DFT results

La2Pd5Ge2 [P4/mmm]
functional: DFT-r2SCAN
remark: metallic, and in good metals electrons carry most of the heat
bulk-to-shear modulus ratio: 3.11
longitudinal wave speed c_L: 4.16 km/s
speed of sound (transverse waves): 1.98 km/s
average sound speed v_avg: 2.22 km/s
Debye temperature: 247 K
minimum lattice thermal conductivity: 0.63 W m⁻¹ K⁻¹

KN5 [Pnma]
functional: DFT-r2SCAN
3p-projected electron count per K site in the occupied bands: 6.0
mean energy of the filled potassium 3p states measured from the valence band edge: -10.42 eV
2p-projected electron count per N site in the occupied bands: 3.3
mean energy of the filled nitrogen 2p states measured from the valence band edge: -2.79 eV

Y2IrIn [P4/mmm]
functional: DFT-r2SCAN
absorption cross section per particle volume (C_abs/V) for a small sphere immersed in water, 400 to 700 nm: 18 μm²/μm³
absorption cross section per particle volume (C_abs/V) for a small sphere immersed in water, 700 to 1350 nm: 6.5 μm²/μm³

NaScNp2O8 [Cmmm]
functional: DFT-HSE06
computed direct gap E_g^dir: 3.15 eV

Sc2S3 [P-1]
functional: DFT-r2SCAN
mean atoms-in-molecules (AIM) basin volume for Sc: 10.1 Å3
mean atoms-in-molecules (AIM) basin volume for S: 29.1 Å3

VCo2Pt6 [C2/m]
functional: DFT-r2SCAN
abs(C_Q) for Co: 23.3 MHz
maximum cobalt nuclear quadrupole resonance (NQR) frequency: 4.85 MHz

HgCd3S4 [Pmn2_1]
functional: r2SCAN+rVV10
stiffness coefficient c11: 83.7 GPa
stiffness coefficient c12: 55.0 GPa
stiffness coefficient c13: 47.8 GPa
stiffness coefficient c22: 83.6 GPa
stiffness coefficient c23: 47.8 GPa
stiffness coefficient c33: 94.4 GPa

Sr2Ir4SnSb3 [P-4m2]
functional: DFT-r2SCAN
DOS at the Fermi level: 0.39 per eV per atom

Sr4RhCu3 [Pmm2]
functional: DFT-r2SCAN
d_NN(Cu–Cu): 2.45 Å
shortest Rh–Cu bond length: 2.49 Å
shortest Sr–Rh bond length: 3.06 Å
shortest Sr–Cu bond length: 3.11 Å

Tl3TiCl6 [P2_1/c]
functional: r2SCAN+U+rVV10
Ti-site μ_spin magnitude (incl. SOC): 0.83 Bohr magnetons
total spin magnetic moment with spin-orbit coupling: 1.00 μB per formula unit

Ti4RhAu [P4/mmm]
functional: DFT-r2SCAN
shortest Ti–Rh bond length: 2.68 Å
d_NN(Ti–Ti): 2.79 Å
shortest Ti–Au bond length: 2.84 Å

InF [Pnma]
functional: r2SCAN+rVV10
real relative permittivity (n² − k²) at 633 nm: 8.2
dielectric loss factor ε″ at 633 nm wavelength: 5.2

HfTiMoPt [F-43m]
functional: DFT-r2SCAN
DOS at E_F with SOC: 0.35 per eV per atom

Pt9CuIn2 [P4/mmm]
functional: DFT-r2SCAN
5d-projected local density of states at the Fermi level per eV per platinum atom: 0.96
3d-projected local density of states at the Fermi level per eV per copper atom: 0.55
5s-projected local density of states at the Fermi level per eV per indium atom: 0.24
5p-projected local density of states at the Fermi level per eV per indium atom: 0.15

Hf3IrCu2 [P-3m1]
functional: DFT-r2SCAN
shortest Hf–Cu bond length: 2.72 Å
shortest Hf–Ir bond length: 2.80 Å

Dy2SnS5 [Pbam]
functional: DFT-r2SCAN
electron effective mass m_e* along the c direction: 0.20 mₑ
electron effective mass along [010]: 0.23 mₑ
electron m* (∥ a): 0.55 mₑ